Calculated properties

| formula | system | method | remark | QCC C_Q for Zn-67 [MHz] |
|---|---|---|---|---|
| amorphous mixed oxide of indium, gallium and zinc in the atomic proportions 5:1:3 | Zn atom (bonded to 4 O; 2.48 Å from the defect) at interstitial H (charge -1; as H on metal; nearest metals Zn at 1.7 Å, In at 1.9 Å, Zn at 2.5 Å, Ga at 2.9 Å and In at 3.2 Å) | LAK on r²SCAN geometries | such values missed their lab check; a learned potential made the glass; usually not the lowest form at this charge | -24.0 |